First-principles data

* amorphous SiO2 slab bearing 4.1 OH per square nanometer of surface, band of the O-H stretch of hydrogen-bonded OH bonded to Si (the highest in wavenumber of 3 such; one mode per cell) at the reacting site before the step O-H* + O-Hf(C5H5)(NMe2)2* → (O)2Hf(C5H5)(NMe2)* + HNMe2 (earlier: HfCp(NMe2)3 binds at O-H and loses NMe2 as HNMe2), in-plane cell area of 1.5 nm²: r²SCAN+rVV10 (remark: such values missed their lab check in r2SCAN+rVV10; one small patch, and a learned potential made the glass; rough for a hydrogen-bonded group) fundamental frequency in the Morse oscillator model 3306 1/cm
* the reaction TaBr5* + AlCl2* → TaBr4* + AlBrCl2* on Al-terminated Al3Ta(110): optB88-vdW//rev-vdW-DF2 (remark: the same calculation in rev-vdW-DF2 missed its lab check; further bonds break past the saddle; the top lies below the separated reactants or products) transition-state energy relative to the separately adsorbed reactants -0.04 eV
* TaAs [I41md], free-standing 0.52 nm thick (100) film, 3 atomic layers, 300 K, current along [010]: DFT (r2SCAN) (remark: not checked against measurements) conductance per unit width in the ballistic limit (Fermi energy shifted by -0.2 eV) 3.61 G₀/nm, conductance per unit width in the ballistic limit (Fermi energy shifted by -0.1 eV) 3.39 G₀/nm, conductance per unit width in the ballistic limit (Fermi energy shifted by +0.1 eV) 2.89 G₀/nm, conductance per unit width in the ballistic limit (Fermi energy shifted by +0.2 eV) 2.18 G₀/nm
* amorphous TiO2 surface bearing 4.1 OH groups per nm², reaction O-[C4H12NSi]* + Ru(EtCp)2 → O-Ru(EtCp)* + [C4H12NSi]EtCp* (Ru(EtCp)2 = bis(ethylcyclopentadienyl)ruthenium) at a full inhibitor layer of bis(dimethylamino)dimethylsilane (bound by SiMe2(NMe2)2 + H* → SiC4H12N* + C2H7N; 2.0 per nm²), 1.46 nm² periodic slab, gas held at 10 Pa: transition-state theory on r²SCAN+rVV10 (remark: not checked against measurements; one patch of a glass that a learned potential made; with estimated vibrations) base-10 logarithm of the Arrhenius A factor for reaction from the adsorbed precursor state in s⁻¹ at 250 °C 12.7, log10(k/s⁻¹) from the adsorbed state at 250 °C -20.4
* bare amorphous InGaZnO4, surface Zn atom (bonded to 3 O, and to Br of the adsorbate; 1.5 Å below the adsorbate-free surface's top heavy atom; one of 2 alike) beside reacted HBr (split into Br (on Zn) and H (on O)), coverage 0.86 per nm²: HSE06 ΔSCF on r²SCAN+rVV10 geometries (remark: its lab check passed, but had no case like this; one small patch, and a learned potential made the glass; its calibration, in a metal, may not carry over; other products may be lower) Zn 2p3/2 XPS binding energy referred to the vacuum level of the surface before adsorption and calibrated to a single measured peak 1027.60 eV
* free-standing (001) slab of antipolar orthorhombic (Pbca) HfO2 with 6 cation layers, reference cell for hkl: 10.0 × 5.2 × 5.0 Å, O → NH substitutions per face: 2 per 52 Å²: r²SCAN+rVV10 (remark: not checked against measurements) mean cation–anion bond length in cation layer 1 (numbered from the surface, average of the two faces) 2.097 Å, mean cation–anion bond length in cation layer 2 (numbered from the surface, average of the two faces) 2.136 Å, mean cation–anion bond length in cation layer 3 (numbered from the surface, average of the two faces) 2.132 Å
* 2H-MoS2, vacancy-N pair (VS–NS), 2H polytype, at the measured lattice, charge +1, atom: N with 3 Mo at 1.93 Å, part of the defect: HSE06 ΔSCF on r²SCAN geometries (remark: such values missed their lab check) N 1s XPS chemical shift vs. N on the S site (q = -1) 2.34 eV
* neutral loss of OH on electron ionization of gaseous La(OH)2 (products: La(OH)⁺ + OH + 2 e⁻): r²SCAN-D4//ωB97X-D3(BJ) (remark: not checked against measurements) thermochemical threshold at 0 K 10.45 eV
* the gas-phase reaction In(Me-amd)3 + H2O → In(OH)(Me-amd)2 + HMe-amd, Me-amd: N,N'-dimethylacetamidinato: r²SCAN-D4//PBE0-D3(BJ) (remark: not checked against measurements) 298 K reaction enthalpy 34.9 kJ/mol
* gas-phase dissociative attachment (e + SnCl3(OAc) → OAc⁻ + SnCl3): PBE0-D3(BJ)//ωB97X-D3(BJ) (remark: not checked against measurements) thermochemical threshold at 0 K 0.35 eV
* CoSi2(111) without adsorbates, its outer trilayer consisting of one Co plane between two Si planes, intact adsorbed hexafluorobutadiene, surface concentration Γ = 0.91 nm⁻²: r²SCAN on r²SCAN+rVV10 geometries (remark: at best metastable, as a reacted form is lower) electron work function (EWF) with adsorbate 5.72 eV
* single Zn atom on suspended single-layer 1H-TaS2 with one V_S in the top face: r²SCAN+rVV10 on rev-vdW-DF2 geometries (remark: this method missed its lab check; noisy, as this method makes the sheet falsely magnetic) binding strength at the deepest site, measured from the isolated atom (positive if bound) 1.27 eV, ΔE_TS for atom permeation, referenced to the gas-phase atom 2.29 eV, energy at the most stable site relative to an adatom on the pristine sheet -0.35 eV, energy relative to an adatom on the pristine sheet at the transition state for passing through 3.21 eV
* wurtzite AlN with 18.8% Ca on the cation sublattice compensated by V_N on 6.25% of N sites, 0 GPa, Al39Ca9N45 quasirandom supercell, single configuration, one polar domain: DFT (PBEsol) (remark: not checked against measurements) e33 piezoelectric coefficient 1.32 C m⁻², e31 piezoelectric coefficient -0.50 C m⁻², e15 piezoelectric coefficient -0.32 C m⁻², effective e31 of a clamped film -1.12 C m⁻²
* amorphous indium gallium zinc oxide with an atomic ratio of In:Ga:Zn = 1:2:1, Ga atom (neighbours O at 1.83, 1.84, 1.89 and 1.92 Å; nearest metal Ga at 2.73 Å; 2.02 Å from the defect) at an O vacancy (charge +1; the missing O was bonded to 1 In and 2 Ga; nearest metals In at 1.7 Å, Ga at 2.0 Å, Ga at 2.0 Å, Ga at 3.6 Å and Ga at 3.8 Å): DFT (r2SCAN) (remark: a learned potential made the glass; this form is never the stable one in HSE06) N_s↑ − N_s↓ in the atom's PAW sphere 0.003 electrons, p component of the local spin magnetization in the PAW sphere 0.006 electrons, net spin of d character in the atom's projector augmented-wave sphere 0.007 electrons
* Si(111) with a monolayer of H (one on each outermost Si atom), etch step (*Si)GeBr3 + H2O(g) → *SiH + GeBr3(OH)(g) (H2O breaking the last Ge-Si back bond), simulation cell of 1.15 nm²: r²SCAN+rVV10 (remark: its k-points omit Γ, so the gap may be too wide) pre-reaction highest occupied energy level of the slab with respect to vacuum -5.66 eV, energy of the lowest unoccupied state of the initial slab, referenced to vacuum -4.23 eV, E_HOMO − E_vac of the slab (after the step, any gaseous product desorbed) -5.05 eV
* bare α-Al2O3(0001), ligand transfer O* + MoF6 → O-MoF5* + F*, which hands F to a top Al atom (originally bonded to 3 O), 1.37 nm² cell: rev-vdW-DF2//r²SCAN+rVV10 (remark: not checked against measurements; other bonds change too) reverse reaction barrier 1.96 eV